First-principles data

crystal, symmetry, theory, result
tetragonal Ti₂FeRu₅B₂, "P4/mbm, no. 127", DFT (r2SCAN), total magnetic moment per atom 0.00 μB/atom
monoclinic AgAsS₂, "P2₁/c, no. 14", DFT-PBE, ΔH_f -0.09 eV atom⁻¹
orthorhombic cobalt metaborate, "Imm2, no. 44", DFT (r2SCAN), total magnetic moment per atom 0.00 μB/atom
hexagonal LuThTaO₆, "P6̄, no. 174", hybrid DFT (HSE06), calculated minimum direct band gap 3.50 eV